Computed values

We ran r2SCAN+rVV10 on CoCrS2 (P-4m2) (at 300 K) and found that its 100 × F_cubic/F_harmonic at classical thermal displacements is 19, its four-phonon share of heat-carrying phonon scattering in per cent is 12 and its coherence contribution to lattice thermal conductivity in percent is 0.00.

When ordered Ge₀.₅Si₀.₅ (P6̄m2) (600 K) is calculated with DFT-r2SCAN, the 100 × F_cubic/F_harmonic at classical thermal displacements is 20, the four-phonon share of heat-carrying phonon scattering in per cent is 16 and the coherence contribution to lattice thermal conductivity in percent is 0.00.

We ran DFT-r2SCAN on Hf3Si2 (P4/mbm) (at 300 K) and found that its 100 × F_cubic/F_harmonic at classical thermal displacements is 12, its four-phonon share of heat-carrying phonon scattering in per cent is 13 and its coherence contribution to lattice thermal conductivity in percent is 0.00.

When barium calcium antimonide (BaCa₂Sb₂) (P3̄m1) (600 K) is calculated with r2SCAN+rVV10, the 100 × F_cubic/F_harmonic at classical thermal displacements is 28, the four-phonon share of heat-carrying phonon scattering in per cent is 16 and the coherence contribution to lattice thermal conductivity in percent is 4.

When ordered W₀.₇₅Mo₀.₂₅S₂ (P6̄m2) (300 K) is calculated with r2SCAN+rVV10, the 100 × F_cubic/F_harmonic at classical thermal displacements is 12, the four-phonon share of heat-carrying phonon scattering in per cent is 5 and the coherence contribution to lattice thermal conductivity in percent is 0.00.

When LaSe2 (P21/c) (at 300 K) is calculated with r2SCAN+rVV10, the 100 × F_cubic/F_harmonic at classical thermal displacements is 16, the four-phonon share of heat-carrying phonon scattering in per cent is 7 and the coherence contribution to lattice thermal conductivity in percent is 6.

We ran r2SCAN+U+rVV10 on MnSn2(BO3)2 (C2/m) (at 600 K) and found that its 100 × F_cubic/F_harmonic at classical thermal displacements is 21, its four-phonon share of heat-carrying phonon scattering in per cent is 15 and its coherence contribution to lattice thermal conductivity in percent is 19.

We ran DFT-r2SCAN on silver titanium fluoride (AgTiF₆) (P1̄) (300 K) and found that its 100 × F_cubic/F_harmonic at classical thermal displacements is 22, its four-phonon share of heat-carrying phonon scattering in per cent is 26 and its coherence contribution to lattice thermal conductivity in percent is 20.